Simulation summary

NiCu7 in P2/m, neutral Cu vacancy (site 4 of 5), 32-atom cell, Ni-rich / GGA-PBEsol / formation energy 1.33 eV
ZrTaSn$_{2}$S$_{8}$ in #10, neutral V$_{\mathrm{S}}$ defect (site 1 of 4), 24-atom cell, μ$_{i}$ = μ$_{i}$(pure element) / HSE06+D3(BJ) (remark: doubtful: it includes the strain energy of another functional's geometry) / formation energy 2.28 eV
In$_{2}$Ga$_{4}$PAs$_{5}$ in #8, neutral V$_{\mathrm{As}}$ defect (site 5 of 5), 36-atom cell, μ$_{i}$ = μ$_{i}$(pure element) / PET-OMat-S (machine-learned potential) / formation energy 2.32 eV
CaW$_{2}$B$_{6}$ in #71, neutral V$_{\mathrm{B}}$ defect (3-fold site), 27-atom cell, μ$_{i}$ = μ$_{i}$(pure element) / r²SCAN / formation energy 2.72 eV